First-principles data

| compound | theory | remark | result |
|---|---|---|---|
| P4/nmm HfSiS(001) on Pbca ZnAs(100) | r2SCAN+rVV10 | this method failed a lab check: work of separation | work of separation W<sub>sep</sub> 0.25 J/m^2 |
| Os (0001) deposited on Ca-terminated CaSnO<sub>3</sub> (010) | r2SCAN+rVV10 | this method failed a lab check: a work of adhesion's change between two substrates | work of separation W<sub>sep</sub> 1.17 J/m^2; work of adhesion (capped at twice the metal surface energy) 1.17 J/m^2; contact angle 133 ° |
| AlAs (110)/AgIn<sub>5</sub>Se<sub>8</sub> (001) stack | r2SCAN+rVV10 | - | work of separation W<sub>sep</sub> 0.28 J/m^2; shortest interatomic distance across the interface 2.62 angstrom; interfacial dipole shift -0.55 eV |
| Al (001) deposited on CoSi<sub>2</sub> (111) | r2SCAN+rVV10 | this method failed its lab check | work of separation W<sub>sep</sub> 2.42 J/m^2; work of adhesion (capped at twice the metal surface energy) 2.39 J/m^2; contact angle 0 ° |